Computed values

r²SCAN predicts that Ba1 Cu1 O6 Se2 in C2/c, No. 15 has a mean on-site force constant Φii of Ba of 83 N/m, a mean on-site force constant Φii of Cu of 234 N/m, a mean on-site force constant Φii of Se of 553 N/m and a mean on-site force constant Φii of O of 225 N/m.

r²SCAN gives Pd3S in Cmcm a mean on-site force constant Φii of Pd of 122 N/m and a mean on-site force constant Φii of S of 171 N/m.

r²SCAN predicts that Cu3Au-type Ni₃Sn has a mean on-site force constant Φii of Ni of 125 N/m and a mean on-site force constant Φii of Sn of 194 N/m.

r²SCAN gives Fe1 Li3 N2 in Ibam, No. 72 a mean on-site force constant Φii of Li of 81 N/m, a mean on-site force constant Φii of Fe of 293 N/m and a mean on-site force constant Φii of N of 187 N/m.